First-principles data

With PBE0-D3(BJ)//ωB97X-D3(BJ), we obtain for the gas-phase ion-pair formation e⁻ + InCl2(NHtBu) → InCl2⁻ + NHtBu⁺ (rearranged) + e⁻ (remark: not checked against measurements) a thermochemical onset at 0 K of 4.31 eV.

With DFT-LDA, we obtain for Ca-substituted m-phase HfO$_2$ (P21/c) with a Ca cation fraction of 3.12% and a compensating O-vacancy fraction of 1.56% (coherent with the (111) plane of the polar phase at 0% biaxial strain, in its own most stable orientation, one SQS supercell (Hf$_{31}$CaO$_{63}$)) (remark: not checked against measurements; the monoclinic phase is strongly distorted) an energy relative to the polar orthorhombic Pca2_1 film of 59.8 meV per formula unit.